bare Cu(111), reaction [C6H6N]* + AlCl3 → Cl* + [C6H6N]AlCl2 at a full inhibitor layer of aniline (bound by aniline → C6H6N* + ½ H2; 5.4 per nm²), less one molecule per cell,, 1.48 nm² cell, gas at 10 Pa
functional: transition-state theory on rev-vdW-DF2//r2SCAN+rVV10
remark: not checked against measurements; a lower path may exist; with estimated vibrations
Arrhenius activation energy of the reaction from the adsorbed state (250 °C): 1.21 eV
log10 of the rate constant of the reaction from the adsorbed state in s⁻¹ (250 °C): 1.4
log10 of the reaction probability per collision (250 °C): -7.4

model of the native oxide film on cobalt, wurtzite CoO(0001) with bridging OH at a surface density of 5.7 nm⁻², reaction C6H11O* + H2O → C6H12O + OH* at a full inhibitor layer of 3-hexyne (bound by hexyne + H* → C6H11*; 2.8 per nm²), cell footprint 1.40 nm²
functional: rev-vdW-DF2//r2SCAN+rVV10
remark: r2SCAN+rVV10 missed its lab check on layers' densities and losses; this method nearly closes the oxide's gap
reaction energy (from the separated reactants to the adsorbed products): 0.13 eV
reaction energy (from the separated reactants to the separated products): 0.69 eV
desorption energy of the gaseous product: 0.57 eV

hydroxyl-covered hexagonal La$_2$O$_3$(0001) (OH coverage 10.0 nm⁻²), reaction MoO2Cl2 → MoO2Cl* + Cl*, cell footprint 1.20 nm²
functional: optB88-vdW//r2SCAN+rVV10
remark: not checked against measurements; other bonds change too; the product is barely a minimum; the slab has a lower form; the surface has many forms, and lower ones may exist
reaction energy (from the separated reactants to the adsorbed products): -2.87 eV

clean tungsten (110) surface, reaction C6H9* + H2O → BuCCH + OH* at a full inhibitor layer of 1-hexyne (bound by BuCCH → C6H9* + ½ H2; 5.4 per nm²), cell footprint 1.48 nm²
functional: r2SCAN+rVV10
H-C distance at the transition state (a bond that the reaction forms): 1.51 Å
O-H distance at the transition state (a bond that the reaction breaks): 1.20 Å
lower bound on the transition state's imaginary frequency: 1376 cm-1

amorphous HfO2 with 6.7 OH per nm², reaction Hf(NO3)4 → Hf(NO3)3* + NO3* at a full inhibitor layer of aniline (bound by aniline + OH* → C6H6N* + H2O; 4.2 per nm²), less one molecule per cell,, 1.19 nm² cell, gas at 10 Pa
functional: transition-state theory on rev-vdW-DF2//r2SCAN+rVV10
remark: not checked against measurements; from a constrained structure, not a true saddle; one patch of a glass that a learned potential made; with estimated vibrations
log10 of the rate constant of the reaction from the adsorbed state in s⁻¹ (250 °C): 3.1

clean (100)-oriented TiN surface, reaction [C4H7O]* + Mo(CO)6 → [C4H7O]Mo(CO)5* + CO at a full inhibitor layer of butanal (bound by butanal → C4H7O* + ½ H2; 5.6 per nm²), in-plane cell area 1.78 nm², pressure of the gas 10 Pa
functional: transition-state theory on rev-vdW-DF2//r2SCAN+rVV10
remark: not checked against measurements; an unconfirmed saddle; with estimated vibrations
Arrhenius activation energy of the reaction from the adsorbed state (250 °C): 2.81 eV
log10 of the rate constant of the reaction from the adsorbed state in s⁻¹ (250 °C): -16.4
log10 of the reverse rate constant in s⁻¹ (250 °C): 8.8
log10 of the reaction probability per collision (250 °C): -29.7

H-terminated Si(110) (one H per top-layer Si atom), reaction RuCp2 → Ru(C5H5)* + C5H5* (opening one of the surface's Si-Si bonds; RuCp2 = bis(cyclopentadienyl)ruthenium), cell footprint 1.25 nm²
functional: HSE06-D3(BJ)//r2SCAN+rVV10
remark: r2SCAN+rVV10 missed its lab check on barriers; from a constrained structure, not a true saddle
activation barrier (from the adsorbed state): 3.41 eV
transition-state energy (relative to the separated reactants): 2.89 eV

clean cobalt (0001) surface, reaction C4H9S* + H2 → BuSH + H* at a full inhibitor layer of butanethiol (bound by BuSH → C4H9S* + ½ H2; 6.1 per nm²), in-plane cell area 1.47 nm², pressure of the gas 10 Pa
functional: transition-state theory on r2SCAN+rVV10
remark: this method missed its lab check on layers' densities and losses; a higher saddle may lie on the way; a lower path may exist; the saddle may be that of another motion
log10 of the net rate per site in s⁻¹, ignoring competing reactions (150 °C): -10.8
log10 of the net rate per site in s⁻¹, ignoring competing reactions (250 °C): -7.8
log10 of the net rate per site in s⁻¹, ignoring competing reactions (350 °C): -6.0
log10 of the net rate per site in s⁻¹, ignoring competing reactions (450 °C): -4.7

amorphous SiO$_2$ with 4.1 OH/nm², reaction O-H* + MoO2Cl2 → O-MoO2Cl* + HCl at a full inhibitor layer of (dimethylamino)dimethyl(3,3,3-trifluoropropyl)silane (bound by SiMe2(C2H4CF3)(NMe2) + H* → SiC5H10F3* + C2H7N; 2.1 per nm²), in-plane cell area 1.45 nm², pressure of the gas 10 Pa
functional: transition-state theory on rev-vdW-DF2//r2SCAN+rVV10
remark: not checked against measurements; an unconfirmed saddle; one patch of a glass that a learned potential made; the slab has a lower form; with estimated vibrations
Arrhenius activation energy of the reaction from the adsorbed state (400 °C): 0.85 eV
log10 of the rate constant of the reaction from the adsorbed state in s⁻¹ (400 °C): 5.2
log10 of the reverse rate constant in s⁻¹ (400 °C): 11.7
log10 of the reaction probability per collision (400 °C): -9.0

clean ruthenium (0001) surface, reaction HfCp2Me2 → C12H15Hf* + H* (by C-H scission; HfCp2Me2 = bis(cyclopentadienyl)dimethylhafnium) at a full inhibitor layer of 3-hexyne (bound by hexyne → C6H9* + ½ H2; 3.2 per nm²), less one molecule per cell,, in-plane cell area 1.57 nm², pressure of the gas 10 Pa
functional: transition-state theory on r2SCAN+rVV10
remark: not checked against measurements; with estimated vibrations
Arrhenius activation energy of the reaction from the adsorbed state (250 °C): 1.38 eV
log10 of the prefactor of the reaction from the adsorbed state in s⁻¹ (250 °C): 10.6
log10 of the rate constant of the reaction from the adsorbed state in s⁻¹ (250 °C): -2.7
log10 of the reverse rate constant in s⁻¹ (250 °C): 7.4
log10 of the reaction probability per collision (250 °C): -15.8

amorphous InGaZnO$_4$ with 6.9 OH/nm², reaction [C6H5N]H* + Ru(EtCp)2 → [C6H5N]Ru(EtCp)* + EtCpH (Ru(EtCp)2 = bis(ethylcyclopentadienyl)ruthenium) at a full inhibitor layer of aniline (bound by aniline + OH* → C6H6N* + H2O; 4.3 per nm²), less one molecule per cell,, cell footprint 1.16 nm²
functional: r2SCAN+rVV10
remark: not checked against measurements; a higher saddle may lie on the way; crowded by its periodic images; one patch of a glass that a learned potential made; the slab has a lower form
activation barrier (from the adsorbed state): 4.27 eV

distorted cubic TaN(100), bare, reaction [C4H12NSi]* + Ta(NMe2)5 → NMe2* + [C4H12NSi]Ta(NMe2)4* (Ta(NMe2)5 = pentakis(dimethylamido)tantalum) at a full inhibitor layer of bis(dimethylamino)dimethylsilane (bound by SiMe2(NMe2)2 → SiC4H12N* + C2H6N*; 1.3 per nm²), in-plane cell area 1.54 nm², pressure of the gas 10 Pa
functional: transition-state theory on rev-vdW-DF2//r2SCAN+rVV10
remark: not checked against measurements; from a constrained structure, not a true saddle; its electronic state is in doubt; the ideal slab's distortion is peculiar to this cell; with estimated vibrations
log10 of the rate constant of the reaction from the adsorbed state in s⁻¹ (250 °C): -44.7

amorphous MoO3 with 4.1 OH per nm² (a model of molybdenum's native oxide), carrying the product of O-H* + Ru(tmm)(CO)3 → O-Ru(CO)3(tmm·H)*, reaction Ru(CO)3(tmm·H)* + H2 → RuH(CO)3(tmm·H)* + H* (with that H on an atom that held the fragment), cell footprint 1.46 nm²
functional: HSE06-D3(BJ)//r2SCAN+rVV10
remark: not checked against measurements; its electronic state is in doubt; one patch of a glass that a learned potential made; the path was followed in a higher electronic state
reaction energy (from the separated reactants to the adsorbed products): 0.39 eV

bare tetragonal W2N(001), of the β-Mo2N type, reaction Hf(NMe2)4 → C8H23HfN4* + H* (by C-H scission, on the surface's metal atoms; Hf(NMe2)4 = tetrakis(dimethylamido)hafnium), 1.46 nm² cell
functional: r2SCAN+rVV10
remark: not checked against measurements; its electronic state is in doubt; the slab has a lower form
reaction energy (from the separated reactants to the adsorbed products, with the surface annealed): -5.72 eV

(2×1)-reconstructed Si$_{0.5}$Ge$_{0.5}$(100) with each dimer atom capped by one Cl, PH3 adsorbed, cell footprint 1.22 nm²
functional: HSE06-D3(BJ)//r2SCAN+rVV10
remark: not checked against measurements; one random arrangement of the alloy
molecular adsorption energy (negative if bound): -0.19 eV

model Ru native oxide: disordered RuO$_2$ overlayer on Ru(0001), 3.8 OH per nm², reaction C4H12NOSi* + H2 → C4H13NOSi + H* at a full inhibitor layer of bis(dimethylamino)dimethylsilane (bound by SiMe2(NMe2)2 + H* → SiC4H12N* + C2H7N; 1.9 per nm²), cell footprint 1.57 nm²
functional: r2SCAN+rVV10
remark: this method missed its lab check on layers' densities and losses; one patch of a glass that a learned potential made; the reference surface relaxed to a lower form; the surface rearranged as it relaxed
activation barrier (from the adsorbed state): 0.27 eV
transition-state energy (relative to the separated reactants): 0.21 eV
reaction energy (from the separated reactants to the adsorbed products): -0.65 eV
reaction energy (from the separated reactants to the separated products): 0.96 eV
desorption energy of the gaseous product: 1.61 eV